First-principles data

compound, system, theory, remark, NQCC C_Q for ¹⁷O [MHz]
a-In-Ga-O (cation ratio In:Ga = 1:2), "O atom (bonded to 1 In and 2 Ga; 3.28 Å from the defect) at an O vacancy holding one H (charge +1; as H on metal; the missing O was bonded to 3 Ga; nearest metals Ga at 1.9 Å, Ga at 2.3 Å, Ga at 2.7 Å, Ga at 2.9 Å and Ga at 2.9 Å)", LAK on r2SCAN geometries, such values missed their lab check; a learned potential made the glass, -4.91